First-principles data

Task: estimate the RPBE on PBEsol geometries result for substitutional Hf (Nb site) at the 1/2⟨111⟩ dislocation of edge character in Nb in Im-3m (b = 1/2⟨111⟩, line direction ⟨112⟩, slip plane (110), defect spacing of 8.0 Å along the line) (remark: the same calculation in r2SCAN missed its lab check in other metals).
Answer: dislocation binding energy Eb (Eb > 0 means attraction) 0.46 eV

Q: What does rev-vdW-DF2 give for the AbbA BaC-stacked ZrSSe/GaSe heterobilayer with ZrSSe on top, ordered Se-Zr-S from the bottom (sites labeled bottom to top, uppercase for anions and lowercase for cations, strained to the same lattice parameter) (remark: not checked against measurements; sensitive to the choice of valence shells)?
A: The interlayer gap Δz between the interfacial atomic planes is 3.203 angstrom.

Q: What does r²SCAN+rVV10//rev-vdW-DF2 give for bond scission SiHCl3* → SiCl3* + H* on Ru/Si-terminated CsCl-structure RuSi(110) bearing 16.5 Ru per nm² (periodic surface cell of 0.97 square nanometres) (remark: the same calculation in rev-vdW-DF2 missed its lab check on clean surfaces' barriers; the program warned about an electronic state; the clean surface's value is doubtful; the saddle is mainly another motion than the bond's breaking)?
A: The transition-state energy relative to that on the clean surface, both referenced to the gas phase is -0.53 eV.

Q: What does PBEsol ΔSCF on r²SCAN+rVV10 geometries give for a C atom (in CF; bonded to F, and to 4 W of the surface) of reacted CF2 (split into CF (on W) and F (on W)) on clean (110) surface of tungsten (adsorbed at an areal density of 0.88/nm²) (remark: not checked against measurements; other products may be lower)?
A: The work-function-corrected C 1s binding energy shift vs. C with 2 bonded F neighbours in CF2 vapour (Φ of the adsorbate-free surface added) is -8.38 eV.